Sn2PO4Cl (Ama2), -1.6% biaxial strain in the (001) plane
functional: PBEsol
mean electron mass: 0.38 m_e

Bi$_{2}$Sr$_{3}$O$_{8}$ (No. 166)
functional: WC
mean electron mass: 0.22 m_e

Ba4PdO6 (R-3c), +0.8% biaxial strain in the (10-10) plane
functional: LAK
remark: doubtful
mean electron mass: 2.46 m_e

Hf$_{2}$LaNaO$_{6}$ (No. 123)
functional: optB88-vdW
remark: doubtful: differences from other cells or methods may come from unequal k-meshes, smearings or other settings
mean electron mass: 0.83 m_e

V$_{2}$NbTaO$_{10}$ (No. 6)
functional: r2SCAN+D3(BJ)-ATM
remark: doubtful
mean electron mass: 1.62 m_e

InGa$_{2}$P$_{3}$ (No. 156)
functional: PBEsol
mean electron mass: 0.09 m_e

Al$_{4}$InSb$_{5}$ (No. 8)
functional: PBE
remark: doubtful
mean electron mass: 0.20 m_e

Zn$_{2}$SeTe (No. 156), -3.6% [0001] uniaxial strain
functional: PBE+D3(BJ)
mean electron mass: 0.11 m_e

MoWS$_{2}$Se$_{2}$ (No. 187), +0.5% [1-100] uniaxial strain
functional: PBE+D3(BJ)
mean electron mass: 0.63 m_e

cubic ZrPbO$_{3}$ (No. 221)
functional: AM05
mean electron mass: 0.27 m_e

Sn$_{3}$Ge$_{2}$SiN$_{8}$ (No. 12), +2% [001] uniaxial strain
functional: PBEsol
mean electron mass: 0.14 m_e

Zn2TeS (P-4m2)
functional: LDA
mean electron mass: 0.09 m_e

Mo$_{3}$WS$_{6}$Se$_{2}$ (No. 6), uniaxial [010] strain of +1%, laterally clamped
functional: r2SCAN+D3(BJ)
remark: doubtful
mean electron mass: 0.67 m_e

Hf3S4Se2, sheet, -0.75% biaxial strain in its plane
functional: PBE
remark: doubtful
mean electron mass: 0.39 m_e

SnSi$_{5}$Ge$_{6}$ (No. 8)
functional: PBE
mean electron mass: 0.10 m_e

B$_{6}$N$_{5}$P (No. 8), -2.4% (001) biaxial strain
functional: GFN1-xTB (tight binding)
mean electron mass: 1.38 m_e

CdZn$_{2}$Te$_{3}$ (No. 36)
functional: PBE
mean electron mass: 0.07 m_e

AlGaAs$_{2}$ (No. 156), +2.4% (0001) biaxial strain
functional: PBE
mean electron mass: 0.04 m_e

GaAlPAs (No. 26), shear strain of +2.4% between the [001] and [010] directions
functional: PBEsol
mean electron mass: 0.23 m_e

Na$_{3}$BN$_{2}$ (No. 14), -0.8% (100) biaxial strain
functional: PBEsol
mean electron mass: 0.45 m_e

ZnCd$_{3}$Te$_{2}$Se$_{2}$ (No. 38), -3.6% [001] uniaxial strain
functional: GLLB-SC
mean electron mass: 0.09 m_e

In2GaAlP4 (R3m), +2.4% uniaxial strain along [11-20], other dimensions held
functional: PBE
mean electron mass: 0.09 m_e

Al$_{5}$GaAs$_{6}$ (No. 25)
functional: r2SCAN
remark: doubtful
mean electron mass: 0.33 m_e

cubic perovskite ZnRbF$_{3}$ (No. 221), +1.5% (111) biaxial strain
functional: PBE
mean electron mass: 0.42 m_e